First-principles data

VNi2, slab cut parallel to the (001) plane, thickness ~8 Å, Pt replacing the outermost Ni atoms; LDA (VWN)+SOC; density of states within about 0.2 eV of the Fermi level 1.030 states/eV per atom
TaMoC2 in Imm2, (100) facet, 7.4 Å slab; DFT-PBEsol; density of states within about 0.2 eV of the Fermi level 0.698 states/eV per atom
TaVC in P3m1, (11-20) facet, 6.0 Å slab; WC; density of states within about 0.2 eV of the Fermi level 0.958 states/eV per atom
Co2NiSi6 in I4/mmm, (100) facet, 7.6 Å slab; DFT-r2SCAN; density of states within about 0.2 eV of the Fermi level 0.515 states/eV per atom